First-principles data

Compound	Space group	Case	Functional	DOS within ~0.2 eV of E_F [states/eV per atom]
Mo5NbTa2	I4/mmm, No. 139	(100) surface, d_slab = 6.7 Å	GGA-PBEsol	1.089